DFT results

Compound	Symmetry	Method	Result
Be12SiB6	Cm, monoclinic	r2SCAN	chroma C* 54; lightness L* 56; redness a* 52; yellowness b* 15; least plasma energy over polarisations 4.62 eV; ratio of the second-greatest to the greatest of the three principal plasma energies 0.88
Na5Cd12In12	I-43m, cubic	r2SCAN	chroma C* 2; lightness L* 90; yellowness b* -2; least plasma energy over polarisations 3.25 eV; share of sunlight that a flat surface absorbs 23 %; transmittance of daylight through a film 10 nm thick 14 %
Hf2Mn3Ir	R-3m, rhombohedral	r2SCAN	chroma C* 2; lightness L* 78; redness a* 0.00; yellowness b* 2; least plasma energy over polarisations 1.67 eV; ratio of the second-greatest to the greatest of the three principal plasma energies 0.85
Fe3O2(O2)3	R-3m, rhombohedral	r2SCAN	chroma C* 5; lightness L* 61; redness a* 3; yellowness b* 4; least plasma energy over polarisations 1.30 eV; ratio of the second-greatest to the greatest of the three principal plasma energies 0.97
TaCoZn2	Fm-3m, cubic	r2SCAN	chroma C* 3; lightness L* 77; redness a* -2; yellowness b* -1; least plasma energy over polarisations 2.98 eV; ratio of the second-greatest to the greatest of the three principal plasma energies 0.89
MnFeAl4N6	R3m, rhombohedral	r2SCAN	chroma C* 4; lightness L* 57; redness a* 0.00; yellowness b* 4; least plasma energy over polarisations 0.06 eV; ratio of the second-greatest to the greatest of the three principal plasma energies 0.37
LiCoGa2	Fm-3m	r²SCAN+rVV10	chroma C* 9; lightness L* 76; redness a* -4; yellowness b* 8; least plasma energy over polarisations 4.95 eV; ratio of the second-greatest to the greatest of the three principal plasma energies 1
LaCu3O4	Pm-3n	r2SCAN	chroma C* 6; lightness L* 50; redness a* -3; yellowness b* -5; least plasma energy over polarisations 1.25 eV; ratio of the second-greatest to the greatest of the three principal plasma energies 0.82